Calculated properties

- Ba3NiO4 [#58]: HSE06 theoretical band gap 3.17 eV
- Li2HgSnTe4 [I-42m]: HSE06 theoretical band gap 1.24 eV